Sc2Se2S (C2/m) by r²SCAN => EPC constant λ at an n-type doping level of 0.1 electrons/atom (r2SCAN) 0.21, logarithmic moment ω<sub>log</sub> of the r2SCAN Eliashberg spectral function at a doping level of 0.1 e⁻/atom 20.6 meV, anisotropic T<sub>c</sub> at a doping of 0.1 electrons per atom (r2SCAN) 0.0 K, r2SCAN superconducting transition temperature at a doping of 0.1 electrons per atom 0.0 K